Calculations on Nb at the Ta position (Nb(Ta)) in GeTaY in I4/mmm, No. 139 (site fraction 1/10) with r²SCAN yield an electronic density of states near the Fermi level (within about 0.4 eV) of 0.813 states/eV per atom.

With r2SCAN+D3(BJ), we obtain for Ag at the Mo position (Ag(Mo)) in Al5Mo in R-3c, No. 167 (12.5% Ag substitution) an electronic density of states near the Fermi level (within about 0.4 eV) of 0.291 states/eV per atom.